Simulation summary

r²SCAN+rVV10 run on BeO(11-20)/TeO2(101) interface finished: work of separation W_sep = 0.743 J m-2, shortest interatomic distance across the interface = 1.65 Å, interface dipole potential step ΔV = 1.24 eV
r²SCAN+rVV10 run on rutile-type SnO2(100) covered by Ir(001) (remark: this method failed a lab check: a work of adhesion's change between two substrates) finished: work of separation W_sep = 2.29 J m-2, work of adhesion Wad (at most 2γ_metal) = 2.29 J m-2, Young's contact angle = 111 °
r²SCAN+rVV10 run on RuSb2(101)/Rb2PtCl6(100) interface finished: work of separation W_sep = 0.447 J m-2, shortest interatomic distance across the interface = 2.49 Å, interface dipole potential step ΔV = 1.22 eV
r²SCAN+rVV10 run on rock salt-type HfC(110) covered by Mo(110) finished: work of separation W_sep = 4.91 J m-2, work of adhesion Wad (at most 2γ_metal) = 4.91 J m-2, Young's contact angle = 62.8 °, separation between the metal and substrate slabs = 1.78 Å
r²SCAN+rVV10 run on Fm-3m PrH2(110) on Pnnm CaBr2(110) (remark: this method failed a lab check: work of separation) finished: work of separation W_sep = 0.339 J m-2
r²SCAN+rVV10 run on Pd2Ge(10-10)/BP(110) interface (remark: this method failed a lab check: work of separation) finished: work of separation W_sep = 2.05 J m-2
r²SCAN+rVV10 run on Ba2ZrO4(001)/cubic HfO2(111) interface finished: work of separation W_sep = 0.929 J m-2, shortest interatomic distance across the interface = 1.98 Å, interface dipole potential step ΔV = -2.68 eV
r²SCAN+rVV10 run on V(100)/Ba2ZrO4(001) interface (remark: this method failed a lab check: work of separation) finished: work of separation W_sep = 1.50 J m-2
r²SCAN+rVV10 run on Cmcm TiSi2(021) on Im-3m K(110) finished: work of separation W_sep = 1.09 J m-2, shortest interatomic distance across the interface = 3.27 Å, ΔΦ (film relative to the substrate) = 2.43 eV
r²SCAN+rVV10 run on TiSi(001)/PtSe2(0001) interface finished: work of separation W_sep = 1.07 J m-2, shortest interatomic distance across the interface = 2.39 Å, ΔΦ (film relative to the substrate) = -0.963 eV
r²SCAN+rVV10 run on P63/mmc Ta2AlC(0001) on P-6m2 NbN(10-10), fit 3 finished: work of separation W_sep = 4.47 J m-2, shortest interatomic distance across the interface = 2.05 Å, ΔΦ (film relative to the substrate) = -0.357 eV
r²SCAN+rVV10 run on K2MgH4(001)/WSe2(0001) interface finished: work of separation W_sep = 0.277 J m-2, shortest interatomic distance across the interface = 3.45 Å, interface dipole potential step ΔV = -0.541 eV
r²SCAN+rVV10 run on LuIr2(100)/ZrN(100) interface finished: work of separation W_sep = 2.83 J m-2, shortest interatomic distance across the interface = 2.10 Å, ΔΦ (film relative to the substrate) = 2.81 eV
r²SCAN+rVV10 run on Fm-3m TiN(100) on P4/mmm TiAlN2(001) [rock salt (100)], fit 3 finished: work of separation W_sep = 1.36 J m-2, shortest interatomic distance across the interface = 2.10 Å, ΔΦ (film relative to the substrate) = 1.18 eV
r²SCAN+rVV10 run on P63/mmc WS2(0001) on F-43m InAs(110), fit 2 finished: work of separation W_sep = 0.238 J m-2, shortest interatomic distance across the interface = 3.16 Å, interface dipole potential step ΔV = 0.0279 eV
r²SCAN+rVV10 run on K(110)/LaPt2(110) interface finished: work of separation W_sep = 0.947 J m-2, shortest interatomic distance across the interface = 3.23 Å, ΔΦ (film relative to the substrate) = -1.03 eV
r²SCAN+rVV10 run on TaMoN(001)/Cu(111) interface finished: work of separation W_sep = 2.06 J m-2, shortest interatomic distance across the interface = 2.24 Å, ΔΦ (film relative to the substrate) = -2.26 eV
r²SCAN+rVV10 run on scheelite-type CaWO4(112) covered by Pt(111) (remark: this method failed a lab check: a work of adhesion's change between two substrates) finished: work of separation W_sep = 0.680 J m-2, work of adhesion Wad (at most 2γ_metal) = 0.682 J m-2, Young's contact angle = 133 °
r²SCAN+rVV10 run on NbRh3(110)/ZrSe3(001) interface (remark: this method failed a lab check: work of separation) finished: work of separation W_sep = 2.33 J m-2
r²SCAN+rVV10 run on Pnnm InS(100) on R-3c LaAlO3(10-14) finished: work of separation W_sep = 0.591 J m-2, shortest interatomic distance across the interface = 2.12 Å, interface dipole potential step ΔV = 1.42 eV
r²SCAN+rVV10 run on Sb2Te3(0001)/rhombohedral MoS2(0001) interface finished: work of separation W_sep = 0.282 J m-2, shortest interatomic distance across the interface = 3.55 Å, interface dipole potential step ΔV = -0.178 eV
r²SCAN+rVV10 run on Ti5Si4(100)/NiSb2(101) interface finished: work of separation W_sep = 2.38 J m-2, shortest interatomic distance across the interface = 2.23 Å, ΔΦ (film relative to the substrate) = -0.875 eV
r²SCAN+rVV10 run on Ag2SiS3(001)/RuGe(100) interface finished: work of separation W_sep = 1.40 J m-2, shortest interatomic distance across the interface = 2.36 Å, interface dipole potential step ΔV = 0.716 eV
r²SCAN+rVV10 run on CdZnTe2(112) [zincblende (110)]/ZrSiO4(110) interface finished: work of separation W_sep = 0.433 J m-2, shortest interatomic distance across the interface = 2.06 Å, interface dipole potential step ΔV = -0.0230 eV
r²SCAN+rVV10 run on Ba2Nb5O9(001)/AuSn(10-11) interface finished: work of separation W_sep = 1.25 J m-2, shortest interatomic distance across the interface = 2.65 Å, ΔΦ (film relative to the substrate) = -2.66 eV
r²SCAN+rVV10 run on P4/mmm SrNb4O6(001) on R-3m Bi2Se3(0001) (remark: this method failed a lab check: work of separation) finished: work of separation W_sep = 0.906 J m-2
r²SCAN+rVV10 run on Na2S5(110)/GaAs(100) interface, coincidence cell 2 finished: work of separation W_sep = 0.523 J m-2, shortest interatomic distance across the interface = 2.28 Å, interface dipole potential step ΔV = -0.832 eV
r²SCAN+rVV10 run on δ-NbN(100)/ZrSi2(021) interface finished: work of separation W_sep = 1.75 J m-2, shortest interatomic distance across the interface = 2.25 Å, ΔΦ (film relative to the substrate) = -1.67 eV
r²SCAN+rVV10 run on Ta2AlC(0001)/BaO(100) interface (remark: this method failed a lab check: work of separation) finished: work of separation W_sep = 1.24 J m-2
r²SCAN+rVV10 run on Al(110)/Hf5Si3(10-10) interface finished: work of separation W_sep = 3.44 J m-2, shortest interatomic distance across the interface = 2.51 Å, ΔΦ (film relative to the substrate) = 0.213 eV
r²SCAN+rVV10 run on Cr5B3(112)/Bi2O2S(011) interface, coincidence cell 2 (remark: this method failed a lab check: work of separation) finished: work of separation W_sep = 2.83 J m-2
r²SCAN+rVV10 run on CrSb(10-10)/cubic TaN(100) interface finished: work of separation W_sep = 1.40 J m-2, shortest interatomic distance across the interface = 2.84 Å, ΔΦ (film relative to the substrate) = 1.84 eV